Relaxed structures from a DFT study of the reaction O-H* + MgCp2 → O-Mg(C5H5)* + CpH (first ligand exchange) on amorphous SiO2 with 4.1 OH per nm²

They can include metastable forms, forms that only their symmetry keeps from distorting, and reference structures, such as a clean host or a free molecule. Many lattices were held, and may come from another functional. Learned potentials proposed many of the starting structures, and made any amorphous part.

A slab (10 C, 22 H, 1 Mg, 60 O and 29 Si atoms), relaxed in r2SCAN+rVV10 with the first 34 atoms held:
122
Lattice="12.0481 0 0 -0.1842 12.0409 0 0 0 27.5" pbc="T T F"
H 6.495 8.504 6
H 1.397 2.37 6.221
H 5.891 4.253 6.189
H 11.44 11.547 6.236
O 0.269 11.59 6.618
O 0.771 2.226 6.933
O 8.161 3.645 7.092
H 10.634 4.226 7.212
Si 6.606 3.958 7.436
Si 6.571 8.685 7.449
Si 0.771 0.764 7.654
O 7.192 10.182 7.744
H 2.94 4.14 7.884
Si 9.444 3.98 8.027
O 5.941 2.668 8.148
O 7.549 7.546 8.092
O 5.076 8.57 8.086
O 2.237 0.405 8.21
O 6.488 5.182 8.481
O 9.145 0.083 8.704
O 11.695 0.874 8.784
O 9.067 5.368 8.81
O 3.884 10.753 8.875
O 9.703 2.679 8.951
Si 7.654 6.183 8.968
Si 7.948 10.878 9
Si 3.326 0.06 9.346
Si 10.2 1.178 9.301
Si 4.285 9.267 9.312
O 8.806 9.659 9.647
O 2.968 8.441 9.835
O 6.863 11.426 10.101
O 5.329 9.28 10.562
O 2.308 11.819 10.685
Si 3.031 4.286 9.321
O 3.049 5.885 9.436
O 4.469 1.161 9.656
Si 5.365 2.507 9.661
O 4.394 3.743 9.999
O 1.818 3.566 10.119
Si 2.856 7.01 10.544
O 7.337 6.391 10.553
O 6.547 2.594 10.766
O 10.365 1.108 10.903
O 1.389 6.766 11.197
Si 9.174 9.491 11.225
O 11.749 3.291 11.523
Si 1.318 3.304 11.641
O 4.125 7.025 11.571
O 10.632 10.064 11.551
O 9.041 3.207 11.694
O 9.024 7.957 11.673
Si 7.092 11.502 11.712
Si 10.452 2.405 11.882
Si 4.971 8.387 11.91
O 7.992 0.86 12.039
Si 7.628 2.435 11.96
Si 7.695 7.078 11.968
Si 1.99 0.275 12.137
O 8.105 10.321 12.106
O 1.959 1.911 12.21
O 0.305 11.814 12.392
O 6.406 7.938 12.505
O 1.749 4.577 12.579
Si 1.18 6.106 12.667
O 5.828 11.396 12.724
O 4.012 9.241 12.884
Si 11.357 10.648 12.872
O 8.067 6.101 13.217
H 4.698 5.13 13.27
O 11.73 6.041 13.298
O 2.734 11.59 13.256
O 10.662 1.938 13.404
O 7.119 2.827 13.433
O 0.116 9.381 13.47
O 1.901 7.223 13.616
O 10.31 11.348 13.917
Si 3.351 10.259 13.96
C 4.418 4.976 14.305
H 4.116 2.766 14.413
Si 1.093 8.444 14.359
Si 5.889 11.431 14.379
Si 10.256 0.823 14.496
Si 8.513 6.671 14.677
O 8.646 8.268 14.734
H 7.913 8.911 14.679
O 6.157 0.897 14.912
O 8.699 1.081 14.876
Si 7.337 2.032 14.872
C 4.095 3.731 14.902
Si 11.514 6.198 14.925
O 2.26 9.454 14.867
O 7.132 10.52 14.926
O 4.539 10.747 14.932
H 7.96 11.016 15.004
H 4.427 7.047 15.138
O 9.931 6.085 15.182
C 4.266 5.987 15.286
O 0.117 7.641 15.394
O 11.218 0.95 15.792
O 0.144 4.984 15.759
O 7.382 6.12 15.759
Mg 6.05 4.572 15.923
H 1.103 4.978 15.878
O 7.242 3.092 16.023
H 11.383 1.838 16.123
C 3.758 3.966 16.256
C 3.866 5.367 16.496
H 7.593 6.454 16.659
H 3.479 3.212 16.98
H 8.914 4.339 17.444
H 3.655 5.874 17.429
H 9.726 6.762 18.331
C 8.614 4.767 18.411
C 8.784 6.249 18.479
H 6.683 3.594 18.706
C 7.157 4.567 18.671
C 7.586 6.821 18.745
C 6.572 5.771 18.865
H 7.393 7.882 18.857
H 5.529 5.949 19.09
H 9.235 4.255 19.161

A slab (10 C, 22 H, 1 Mg, 60 O and 29 Si atoms), relaxed in r2SCAN+rVV10 with the first 34 atoms held:
122
Lattice="12.0481 0 0 -0.1842 12.0409 0 0 0 27.5" pbc="T T F"
H 6.495 8.504 6
H 1.397 2.37 6.221
H 5.891 4.253 6.189
H 11.44 11.547 6.236
O 0.269 11.59 6.618
O 0.771 2.226 6.933
O 8.161 3.645 7.092
H 10.634 4.226 7.212
Si 6.606 3.958 7.436
Si 6.571 8.685 7.449
Si 0.771 0.764 7.654
O 7.192 10.182 7.744
H 2.94 4.14 7.884
Si 9.444 3.98 8.027
O 5.941 2.668 8.148
O 7.549 7.546 8.092
O 5.076 8.57 8.086
O 2.237 0.405 8.21
O 6.488 5.182 8.481
O 9.145 0.083 8.704
O 11.695 0.874 8.784
O 9.067 5.368 8.81
O 3.884 10.753 8.875
O 9.703 2.679 8.951
Si 7.654 6.183 8.968
Si 7.948 10.878 9
Si 3.326 0.06 9.346
Si 10.2 1.178 9.301
Si 4.285 9.267 9.312
O 8.806 9.659 9.647
O 2.968 8.441 9.835
O 6.863 11.426 10.101
O 5.329 9.28 10.562
O 2.308 11.819 10.685
Si 3.033 4.289 9.319
O 3.066 5.888 9.418
O 4.472 1.159 9.657
Si 5.362 2.509 9.659
O 4.396 3.745 9.999
O 1.823 3.568 10.119
O 7.341 6.398 10.55
Si 2.861 7.005 10.534
O 6.543 2.6 10.773
O 10.349 1.104 10.905
O 1.389 6.745 11.166
Si 9.173 9.489 11.227
O 11.755 3.281 11.514
Si 1.326 3.303 11.643
O 4.127 7.019 11.562
O 10.629 10.067 11.55
O 9.044 3.207 11.695
O 9.019 7.962 11.69
Si 7.084 11.501 11.707
Si 10.458 2.403 11.88
Si 4.97 8.379 11.908
Si 7.63 2.445 11.955
Si 7.695 7.069 11.977
Si 1.988 0.271 12.14
O 7.965 0.866 12.07
O 8.112 10.336 12.109
O 1.961 1.907 12.21
O 0.299 11.817 12.397
O 6.405 7.934 12.505
O 1.751 4.577 12.576
Si 1.172 6.106 12.643
O 5.814 11.378 12.705
O 4.01 9.232 12.884
Si 11.35 10.65 12.874
O 8.052 6.056 13.194
H 5.085 5.017 13.302
O 11.718 6.043 13.255
O 2.727 11.576 13.255
O 10.662 1.939 13.402
O 7.136 2.847 13.445
O 0.096 9.389 13.488
O 1.886 7.238 13.577
O 10.286 11.355 13.91
Si 3.337 10.24 13.962
C 4.574 4.926 14.252
H 4.194 2.729 14.402
Si 1.075 8.43 14.357
Si 5.886 11.373 14.356
Si 10.283 0.829 14.506
Si 8.475 6.54 14.699
H 8.014 10.732 14.673
Si 7.34 1.964 14.801
C 4.101 3.72 14.829
O 8.521 8.146 14.797
H 7.734 8.715 14.813
O 6.174 0.851 14.881
O 8.733 1.129 14.916
Si 11.514 6.158 14.893
O 2.247 9.438 14.866
O 7.115 10.451 14.888
O 4.53 10.731 14.932
H 4.435 7.041 14.955
C 4.224 5.991 15.117
O 9.937 6.025 15.149
O 0.106 7.605 15.374
O 0.179 4.932 15.67
O 11.261 0.938 15.783
H 1.145 4.935 15.772
O 7.425 5.855 15.76
O 7.156 3.051 15.987
C 3.458 4.039 16.049
H 11.429 1.813 16.147
Mg 5.815 4.619 16.208
C 3.533 5.448 16.229
H 3.017 3.33 16.738
H 7.811 5.724 16.67
H 7.359 2.857 16.958
H 3.165 6.003 17.084
C 6.301 5.118 18.494
H 5.61 5.955 18.508
C 5.952 3.755 18.643
C 7.724 5.212 18.557
H 8.296 6.134 18.597
H 4.946 3.359 18.709
C 8.233 3.918 18.741
C 7.15 3.012 18.785
H 9.28 3.658 18.833
H 7.213 1.949 18.988

A slab (10 C, 22 H, 1 Mg, 60 O and 29 Si atoms), relaxed in r2SCAN+rVV10 with the first 34 atoms held:
122
Lattice="12.0481 0 0 -0.1842 12.0409 0 0 0 27.5" pbc="T T F"
H 6.495 8.504 6
H 1.397 2.37 6.221
H 5.891 4.253 6.189
H 11.44 11.547 6.235
O 0.269 11.591 6.618
O 0.771 2.226 6.933
O 8.161 3.645 7.092
H 10.633 4.226 7.212
Si 6.606 3.958 7.436
Si 6.571 8.685 7.449
Si 0.771 0.764 7.654
O 7.192 10.182 7.743
H 2.94 4.14 7.884
Si 9.444 3.98 8.027
O 5.941 2.668 8.148
O 7.549 7.546 8.092
O 5.076 8.57 8.086
O 2.237 0.405 8.21
O 6.488 5.182 8.481
O 9.145 0.083 8.704
O 11.695 0.874 8.784
O 9.067 5.368 8.81
O 3.884 10.753 8.875
O 9.703 2.679 8.951
Si 7.654 6.183 8.968
Si 7.948 10.878 9
Si 3.326 0.06 9.347
Si 10.2 1.178 9.301
Si 4.285 9.267 9.312
O 8.806 9.659 9.647
O 2.968 8.441 9.835
O 6.863 11.426 10.101
O 5.329 9.28 10.562
O 2.308 11.819 10.685
Si 3.013 4.298 9.329
O 3.021 5.895 9.458
O 4.471 1.162 9.657
Si 5.358 2.515 9.66
O 4.381 3.747 9.991
O 1.802 3.599 10.149
O 7.308 6.465 10.514
Si 2.851 7.021 10.572
O 6.538 2.615 10.773
O 10.344 1.102 10.904
Si 9.185 9.493 11.223
O 1.403 6.79 11.267
O 11.73 3.288 11.542
O 10.653 10.053 11.518
O 4.133 7.03 11.583
O 9.034 3.183 11.749
Si 1.3 3.322 11.669
O 9.013 7.978 11.737
Si 7.084 11.503 11.707
Si 10.45 2.379 11.911
Si 4.98 8.392 11.921
Si 7.601 2.446 11.981
Si 7.688 7.068 11.952
Si 2.004 0.292 12.138
O 7.95 0.869 12.069
O 8.136 10.351 12.11
O 1.962 1.928 12.212
O 0.316 11.829 12.381
O 6.411 7.916 12.535
O 1.7 4.588 12.636
Si 1.173 6.133 12.74
O 5.827 11.339 12.706
Si 11.386 10.642 12.834
O 4.01 9.246 12.886
O 8.055 5.903 12.994
O 2.757 11.613 13.25
O 10.727 1.856 13.402
O 11.712 6.138 13.352
O 0.179 9.382 13.398
O 7.053 2.825 13.458
O 1.926 7.223 13.696
O 10.307 11.294 13.886
H 4.538 5.595 13.973
Si 3.373 10.284 13.962
H 7.932 10.32 14.304
Si 1.131 8.492 14.366
Si 5.936 11.333 14.365
Si 10.268 0.772 14.496
Si 8.573 5.666 14.507
O 9.215 4.192 14.656
Si 7.332 1.944 14.814
H 4.138 3.063 14.758
O 6.182 0.814 14.878
O 8.728 1.109 14.872
Si 11.302 6.491 14.911
O 9.705 6.76 14.926
O 2.272 9.51 14.878
O 7.153 10.401 14.867
O 4.558 10.734 14.946
C 4.333 5.273 14.988
H 6.528 6.384 15.045
H 9.928 4.111 15.309
C 4.115 3.937 15.397
O 7.23 5.85 15.448
O 0.102 7.792 15.419
O 11.226 0.994 15.779
O 11.561 5.214 15.883
O 7.138 2.926 16.087
C 4.199 6.11 16.124
H 4.287 7.191 16.14
H 0.4 5.008 16.194
H 11.07 0.493 16.582
Mg 6.085 4.567 16.669
C 3.831 3.943 16.787
H 7.745 2.831 16.893
C 3.888 5.289 17.237
H 3.608 3.076 17.394
H 9.312 5.536 17.713
H 9.821 2.936 18.11
C 8.617 4.804 18.106
H 3.718 5.63 18.25
C 8.881 3.438 18.316
C 7.3 5.066 18.554
H 6.856 6.052 18.667
C 7.731 2.847 18.902
C 6.752 3.844 19.046
H 7.622 1.808 19.188
H 5.784 3.724 19.515

A slab (10 C, 22 H, 1 Mg, 60 O and 29 Si atoms), relaxed in r2SCAN+rVV10 with the first 34 atoms held:
122
Lattice="12.0481 0 0 -0.1842 12.0409 0 0 0 27.5" pbc="T T F"
H 6.495 8.504 6
H 1.397 2.37 6.221
H 5.891 4.253 6.189
H 11.44 11.547 6.235
O 0.269 11.591 6.618
O 0.771 2.226 6.933
O 8.161 3.645 7.092
H 10.633 4.226 7.212
Si 6.606 3.958 7.436
Si 6.571 8.685 7.449
Si 0.771 0.764 7.654
O 7.192 10.182 7.743
H 2.94 4.14 7.884
Si 9.444 3.98 8.027
O 5.941 2.668 8.148
O 7.549 7.546 8.092
O 5.076 8.57 8.086
O 2.237 0.405 8.21
O 6.488 5.182 8.481
O 9.145 0.083 8.704
O 11.695 0.874 8.784
O 9.067 5.368 8.81
O 3.884 10.753 8.875
O 9.703 2.679 8.951
Si 7.654 6.183 8.968
Si 7.948 10.878 9
Si 3.326 0.06 9.347
Si 10.2 1.178 9.301
Si 4.285 9.267 9.312
O 8.806 9.659 9.647
O 2.968 8.441 9.835
O 6.863 11.426 10.101
O 5.329 9.28 10.562
O 2.308 11.819 10.685
Si 3.011 4.292 9.329
O 2.991 5.889 9.451
O 4.471 1.167 9.662
Si 5.363 2.52 9.67
O 4.388 3.758 9.987
O 1.814 3.568 10.15
O 7.333 6.42 10.54
Si 2.844 7.016 10.569
O 6.522 2.628 10.82
O 10.337 1.086 10.905
Si 9.208 9.484 11.215
O 1.404 6.782 11.283
O 11.74 3.258 11.548
O 10.692 10.007 11.508
O 4.142 7.014 11.558
Si 1.311 3.299 11.672
O 9.009 7.973 11.72
Si 7.102 11.486 11.699
O 9.044 3.179 11.754
Si 10.453 2.361 11.91
Si 4.953 8.392 11.903
Si 7.611 2.446 12.012
Si 7.661 7.097 11.965
O 7.928 0.863 12.081
O 8.193 10.378 12.102
Si 2.02 0.271 12.151
O 1.961 1.904 12.227
O 0.344 11.776 12.405
O 6.404 8.005 12.48
O 1.712 4.563 12.632
O 5.838 11.269 12.682
Si 1.189 6.108 12.753
O 3.944 9.231 12.839
Si 11.423 10.571 12.836
O 7.948 6.084 13.185
O 2.783 11.609 13.272
O 10.699 1.836 13.408
O 11.732 6.102 13.373
O 0.195 9.306 13.412
O 7.175 2.798 13.538
O 1.968 7.179 13.706
H 5.143 5.652 13.914
O 10.346 11.23 13.891
Si 3.364 10.248 13.957
Si 5.943 11.259 14.328
H 4.41 3.104 14.357
Si 1.161 8.429 14.39
H 8.061 10.538 14.441
Si 10.318 0.711 14.49
Si 8.201 6.53 14.741
O 6.202 0.732 14.84
Si 7.384 1.827 14.839
C 4.74 5.259 14.839
O 7.194 10.338 14.822
O 8.763 0.958 14.881
Si 11.259 6.486 14.907
O 9.743 7.002 14.881
O 2.272 9.49 14.891
O 4.595 10.628 14.923
H 7.203 8.594 15.04
C 4.348 3.918 15.069
O 7.204 7.653 15.288
O 0.166 7.71 15.45
O 7.923 5.209 15.655
O 11.3 0.951 15.75
O 11.292 5.202 15.888
C 4.483 6 16.022
H 0.075 4.77 16.103
O 7.216 2.735 16.155
H 4.678 7.055 16.162
C 3.856 3.824 16.394
H 8.54 4.999 16.393
H 11.264 0.358 16.503
Mg 6.173 4.443 16.535
H 3.497 2.923 16.875
C 3.935 5.112 16.982
H 7.552 2.478 17.079
H 3.642 5.371 17.992
H 9.287 5.441 18.303
H 9.849 2.838 18.503
C 8.567 4.644 18.455
C 8.866 3.284 18.606
C 7.166 4.812 18.662
H 6.65 5.763 18.764
C 7.666 2.589 18.897
C 6.617 3.539 18.949
H 7.576 1.536 19.137
H 5.587 3.335 19.216

A slab (10 C, 22 H, 1 Mg, 60 O and 29 Si atoms), relaxed in r2SCAN+rVV10 with the first 34 atoms held:
122
Lattice="12.0481 0 0 -0.1842 12.0409 0 0 0 27.5" pbc="T T F"
H 6.495 8.504 6
H 1.397 2.37 6.221
H 5.891 4.253 6.189
H 11.44 11.547 6.235
O 0.269 11.591 6.618
O 0.771 2.226 6.933
O 8.161 3.645 7.092
H 10.633 4.226 7.212
Si 6.606 3.958 7.436
Si 6.571 8.685 7.449
Si 0.771 0.764 7.654
O 7.192 10.182 7.743
H 2.94 4.14 7.884
Si 9.444 3.98 8.027
O 5.941 2.668 8.148
O 7.549 7.546 8.092
O 5.076 8.57 8.086
O 2.237 0.405 8.21
O 6.488 5.182 8.481
O 9.145 0.083 8.704
O 11.695 0.874 8.784
O 9.067 5.368 8.81
O 3.884 10.753 8.875
O 9.703 2.679 8.951
Si 7.654 6.183 8.968
Si 7.948 10.878 9
Si 3.326 0.06 9.347
Si 10.2 1.178 9.301
Si 4.285 9.267 9.312
O 8.806 9.659 9.647
O 2.968 8.441 9.835
O 6.863 11.426 10.101
O 5.329 9.28 10.562
O 2.308 11.819 10.685
Si 3.011 4.292 9.329
O 2.992 5.888 9.452
O 4.472 1.167 9.662
Si 5.364 2.52 9.672
O 4.388 3.757 9.988
O 1.813 3.568 10.15
O 7.33 6.422 10.538
Si 2.845 7.016 10.569
O 6.521 2.626 10.824
O 10.336 1.086 10.905
Si 9.208 9.484 11.214
O 1.405 6.781 11.282
O 11.739 3.258 11.549
O 10.693 10.007 11.507
O 4.142 7.014 11.559
Si 1.31 3.299 11.672
O 9.009 7.973 11.719
Si 7.102 11.485 11.699
O 9.042 3.178 11.758
Si 10.452 2.361 11.911
Si 4.954 8.393 11.903
Si 7.609 2.445 12.018
Si 7.66 7.098 11.962
O 7.928 0.862 12.084
O 8.193 10.378 12.102
Si 2.02 0.271 12.151
O 1.961 1.904 12.226
O 0.343 11.776 12.405
O 6.405 8.006 12.48
O 1.712 4.563 12.632
O 5.839 11.269 12.684
Si 1.19 6.108 12.752
O 3.944 9.231 12.839
Si 11.424 10.571 12.835
O 7.948 6.081 13.176
O 2.783 11.61 13.272
O 10.699 1.834 13.408
O 11.732 6.103 13.371
O 0.197 9.306 13.408
O 7.175 2.794 13.546
O 1.969 7.178 13.706
H 5.087 5.569 13.903
O 10.347 11.228 13.891
Si 3.365 10.248 13.957
Si 5.945 11.257 14.329
H 4.38 3.032 14.443
Si 1.162 8.43 14.388
H 8.06 10.525 14.434
Si 10.323 0.71 14.491
Si 8.202 6.52 14.734
O 6.209 0.728 14.846
Si 7.389 1.824 14.848
C 4.707 5.203 14.849
O 7.195 10.332 14.821
O 8.77 0.959 14.89
Si 11.261 6.485 14.906
O 9.742 6.996 14.879
O 2.273 9.49 14.89
O 4.596 10.628 14.924
H 7.204 8.582 15.043
C 4.33 3.867 15.131
O 7.204 7.64 15.288
O 0.164 7.712 15.448
O 7.927 5.19 15.632
O 11.309 0.947 15.748
O 11.304 5.202 15.887
C 4.471 5.981 16.013
H 0.093 4.783 16.107
H 4.664 7.04 16.117
O 7.216 2.727 16.169
H 8.52 5.019 16.407
H 11.295 0.339 16.489
C 3.866 3.813 16.468
Mg 6.18 4.449 16.535
H 3.522 2.927 16.986
C 3.948 5.121 17.012
H 7.606 2.517 17.081
H 3.678 5.409 18.02
H 9.296 5.642 18.231
H 9.972 3.067 18.439
C 8.613 4.817 18.402
C 8.974 3.472 18.56
C 7.211 4.928 18.639
H 6.655 5.856 18.733
C 7.812 2.732 18.887
C 6.724 3.637 18.951
H 7.774 1.68 19.146
H 5.71 3.393 19.245

A slab (10 C, 22 H, 1 Mg, 60 O and 29 Si atoms), relaxed in r2SCAN+rVV10 with the first 34 atoms held:
122
Lattice="12.0481 0 0 -0.1842 12.0409 0 0 0 27.5" pbc="T T F"
H 6.495 8.504 6
H 1.397 2.37 6.221
H 5.891 4.253 6.189
H 11.44 11.547 6.236
O 0.269 11.59 6.618
O 0.771 2.226 6.933
O 8.161 3.645 7.092
H 10.634 4.226 7.212
Si 6.606 3.958 7.436
Si 6.571 8.685 7.449
Si 0.771 0.764 7.654
O 7.192 10.182 7.744
H 2.94 4.14 7.884
Si 9.444 3.98 8.027
O 5.941 2.668 8.148
O 7.549 7.546 8.092
O 5.076 8.57 8.086
O 2.237 0.405 8.21
O 6.488 5.182 8.481
O 9.145 0.083 8.704
O 11.695 0.874 8.784
O 9.067 5.368 8.81
O 3.884 10.753 8.875
O 9.703 2.679 8.951
Si 7.654 6.183 8.968
Si 7.948 10.878 9
Si 3.326 0.06 9.346
Si 10.2 1.178 9.301
Si 4.285 9.267 9.312
O 8.806 9.659 9.647
O 2.968 8.441 9.835
O 6.863 11.426 10.101
O 5.329 9.28 10.562
O 2.308 11.819 10.685
Si 3.013 4.292 9.33
O 2.998 5.888 9.466
O 4.47 1.166 9.662
Si 5.366 2.517 9.669
O 4.386 3.752 9.99
O 1.811 3.574 10.151
O 7.318 6.416 10.536
Si 2.849 7.021 10.577
O 6.532 2.624 10.806
O 10.361 1.098 10.901
Si 9.199 9.469 11.214
O 1.409 6.797 11.294
O 10.69 9.983 11.496
O 11.735 3.286 11.555
O 4.136 7.028 11.579
Si 1.304 3.309 11.67
O 9.004 7.954 11.709
Si 7.115 11.492 11.705
O 9.048 3.187 11.765
Si 10.457 2.368 11.912
Si 4.965 8.4 11.911
O 7.981 0.862 12.022
Si 7.618 2.434 11.999
Si 7.658 7.079 11.965
Si 2.01 0.277 12.143
O 8.18 10.356 12.103
O 1.949 1.912 12.229
O 0.338 11.772 12.382
O 6.41 7.996 12.491
O 1.717 4.572 12.635
O 5.873 11.342 12.733
Si 1.194 6.117 12.758
Si 11.429 10.558 12.813
O 3.977 9.262 12.851
O 7.943 6.044 13.168
O 2.772 11.63 13.273
O 10.722 1.828 13.401
O 11.735 6.132 13.368
O 0.236 9.3 13.365
O 7.136 2.754 13.51
O 1.988 7.168 13.729
O 10.355 11.201 13.867
Si 3.379 10.281 13.958
Si 1.186 8.449 14.374
Si 5.962 11.29 14.386
Si 10.318 0.676 14.462
H 8.034 10.448 14.556
Si 8.262 6.465 14.721
O 9.727 7.189 14.726
O 8.759 0.931 14.8
Si 7.407 1.854 14.864
Si 11.216 6.6 14.858
O 2.294 9.501 14.886
O 7.137 10.27 14.868
O 4.579 10.69 14.942
O 6.237 0.741 14.97
H 3.177 3.866 15.02
H 7.052 8.341 15.131
O 7.134 7.402 15.366
O 0.176 7.752 15.441
O 8.389 5.118 15.629
H 1.907 1.598 15.695
O 11.271 0.771 15.76
C 2.503 3.743 15.858
H 9.301 4.968 15.944
O 11.11 5.329 15.866
H 11.589 1.643 16.024
H 7.611 3.721 16.018
C 1.822 2.549 16.206
O 7.343 2.785 16.158
H 11.898 4.976 16.317
C 2.131 4.75 16.784
H 2.486 5.773 16.788
C 1.022 2.816 17.351
H 5.599 1.205 17.688
C 1.211 4.179 17.709
H 0.421 2.099 17.898
Mg 3.258 3.056 17.978
H 6.162 3.75 18.28
C 5.107 1.795 18.448
H 0.767 4.681 18.559
C 5.402 3.15 18.759
H 3.629 0.376 19.336
C 4.07 1.364 19.316
C 4.543 3.555 19.816
C 3.721 2.45 20.161
H 4.535 4.527 20.291
H 2.969 2.435 20.939

A slab (12 H, 60 O and 29 Si atoms), relaxed in r2SCAN+rVV10 with the first 34 atoms held:
101
Lattice="12.0481 0 0 -0.1842 12.0409 0 0 0 27.5" pbc="T T F"
H 6.495 8.504 6
H 1.397 2.37 6.221
H 5.891 4.253 6.189
H 11.44 11.547 6.236
O 0.269 11.59 6.618
O 0.771 2.226 6.933
O 8.161 3.645 7.092
H 10.634 4.226 7.212
Si 6.606 3.958 7.436
Si 6.571 8.685 7.449
Si 0.771 0.764 7.654
O 7.192 10.182 7.744
H 2.94 4.14 7.884
Si 9.444 3.98 8.027
O 5.941 2.668 8.148
O 7.549 7.546 8.092
O 5.076 8.57 8.086
O 2.237 0.405 8.21
O 6.488 5.182 8.481
O 9.145 0.083 8.704
O 11.695 0.874 8.784
O 9.067 5.368 8.81
O 3.884 10.753 8.875
O 9.703 2.679 8.951
Si 7.654 6.183 8.968
Si 7.948 10.878 9
Si 3.326 0.06 9.346
Si 10.2 1.178 9.301
Si 4.285 9.267 9.312
O 8.806 9.659 9.647
O 2.968 8.441 9.835
O 6.863 11.426 10.101
O 5.329 9.28 10.562
O 2.308 11.819 10.685
Si 3.015 4.298 9.329
O 3.012 5.894 9.455
O 4.473 1.164 9.661
Si 5.362 2.517 9.668
O 4.387 3.752 9.99
O 1.811 3.587 10.152
O 7.315 6.423 10.532
Si 2.849 7.019 10.573
O 6.524 2.617 10.815
O 10.338 1.09 10.904
Si 9.201 9.469 11.214
O 1.407 6.782 11.277
O 11.732 3.273 11.537
O 10.684 10 11.497
O 4.138 7.025 11.573
Si 1.302 3.314 11.669
O 9.002 7.957 11.711
Si 7.107 11.483 11.703
O 9.04 3.181 11.758
Si 10.454 2.367 11.905
Si 4.962 8.397 11.911
Si 7.614 2.437 12.001
Si 7.657 7.078 11.964
Si 2.008 0.282 12.142
O 7.949 0.858 12.073
O 8.183 10.36 12.106
O 1.952 1.916 12.22
O 0.328 11.794 12.377
O 6.411 7.997 12.494
O 1.694 4.573 12.642
O 5.858 11.299 12.714
Si 1.173 6.123 12.751
Si 11.428 10.573 12.813
O 3.971 9.253 12.852
O 7.941 6.024 13.145
O 11.712 6.155 13.343
O 2.766 11.62 13.266
O 10.708 1.84 13.401
O 0.236 9.322 13.36
O 7.154 2.774 13.528
O 1.971 7.179 13.71
O 10.351 11.224 13.87
Si 3.36 10.269 13.957
Si 1.165 8.447 14.373
H 7.994 10.3 14.399
Si 5.955 11.232 14.36
Si 10.342 0.693 14.475
Si 8.269 6.397 14.713
O 9.702 7.173 14.725
Si 7.402 1.821 14.828
O 7.138 10.227 14.843
O 6.263 0.693 14.929
O 8.801 1 14.893
Si 11.2 6.581 14.859
O 2.278 9.496 14.887
O 4.568 10.675 14.939
H 7.011 8.223 15.174
O 7.112 7.285 15.389
O 0.145 7.757 15.422
O 8.536 5.052 15.566
O 11.328 0.77 15.752
H 7.87 4.373 15.778
O 11.253 5.309 15.854
H 10.363 4.942 15.997
H 11.541 1.633 16.116
O 7.233 2.84 16.09
H 7.192 2.476 16.977

A slab (5 C, 16 H, 1 Mg, 60 O and 29 Si atoms), relaxed in r2SCAN+rVV10 with the first 34 atoms held:
111
Lattice="12.0481 0 0 -0.1842 12.0409 0 0 0 27.5" pbc="T T F"
H 6.495 8.504 6
H 1.397 2.37 6.221
H 5.891 4.253 6.189
H 11.44 11.547 6.235
O 0.269 11.591 6.618
O 0.771 2.226 6.933
O 8.161 3.645 7.092
H 10.633 4.226 7.212
Si 6.606 3.958 7.436
Si 6.571 8.685 7.449
Si 0.771 0.764 7.654
O 7.192 10.182 7.743
H 2.94 4.14 7.884
Si 9.444 3.98 8.027
O 5.941 2.668 8.148
O 7.549 7.546 8.092
O 5.076 8.57 8.086
O 2.237 0.405 8.21
O 6.488 5.182 8.481
O 9.145 0.083 8.704
O 11.695 0.874 8.784
O 9.067 5.368 8.81
O 3.884 10.753 8.875
O 9.703 2.679 8.951
Si 7.654 6.183 8.968
Si 7.948 10.878 9
Si 3.326 0.06 9.347
Si 10.2 1.178 9.301
Si 4.285 9.267 9.312
O 8.806 9.659 9.647
O 2.968 8.441 9.835
O 6.863 11.426 10.101
O 5.329 9.28 10.562
O 2.308 11.819 10.685
Si 3.014 4.293 9.328
O 3.007 5.89 9.455
O 4.471 1.165 9.66
Si 5.365 2.516 9.669
O 4.385 3.75 9.99
O 1.808 3.58 10.149
O 7.338 6.413 10.545
Si 2.844 7.018 10.568
O 6.531 2.625 10.804
O 10.352 1.091 10.903
Si 9.2 9.486 11.217
O 1.397 6.781 11.267
O 10.686 10.01 11.504
O 11.737 3.268 11.557
O 4.13 7.023 11.575
Si 1.305 3.306 11.668
O 9.011 7.971 11.721
Si 7.105 11.494 11.705
O 9.046 3.186 11.754
Si 10.451 2.362 11.913
Si 4.955 8.4 11.906
O 7.962 0.865 12.042
Si 7.614 2.44 12.003
Si 7.664 7.097 11.967
Si 2.017 0.279 12.145
O 8.176 10.366 12.102
O 1.963 1.915 12.224
O 0.34 11.786 12.386
O 6.403 7.997 12.48
O 1.71 4.572 12.633
Si 1.178 6.117 12.739
O 5.849 11.327 12.71
O 3.963 9.25 12.847
Si 11.427 10.579 12.824
O 7.954 6.101 13.208
O 2.774 11.62 13.269
O 10.697 1.836 13.412
O 11.72 6.121 13.356
O 0.21 9.314 13.387
O 7.148 2.79 13.511
O 1.963 7.183 13.693
O 10.368 11.233 13.888
Si 3.371 10.269 13.958
H 4.52 6 14.224
H 3.804 3.413 14.426
Si 1.167 8.445 14.375
Si 5.934 11.333 14.363
Si 10.293 0.698 14.485
H 8.055 10.708 14.695
O 8.733 0.939 14.827
Si 8.193 6.579 14.758
O 6.186 0.794 14.899
Si 7.388 1.89 14.893
Si 11.281 6.49 14.902
O 9.752 6.958 14.912
O 2.284 9.492 14.883
O 7.163 10.385 14.871
O 4.583 10.676 14.93
H 7.212 8.66 15.047
C 4.38 5.45 15.146
C 3.995 4.086 15.252
O 7.213 7.713 15.29
O 0.172 7.724 15.438
H 8.336 4.494 15.74
O 11.224 0.792 15.803
O 7.826 5.327 15.755
O 11.399 5.19 15.865
O 7.351 2.856 16.128
H 0.228 4.912 16.143
Mg 6.117 4.315 16.184
H 11.067 1.516 16.414
C 4.529 5.968 16.457
C 3.909 3.759 16.629
H 4.824 6.979 16.707
H 3.657 2.789 17.036
C 4.246 4.921 17.377
H 4.251 5.005 18.456
